Computed values

Task: estimate the r2SCAN+rVV10 shifted to the HSE06 gap result for AgLaCaSe2S (Cmcm).
Answer: index of refraction for a-polarized light (589 nm) 2.84, refractive index n along [010] at λ = 589 nm 2.87 and n (E ∥ c, λ = 589 nm) 2.78

Task: estimate the r2SCAN shifted to the HSE06 gap result for AlKPH (P63mc).
Answer: refractive index at 589 nm (E ⊥ c) 2.43 and n (E ∥ c, λ = 589 nm) 2.14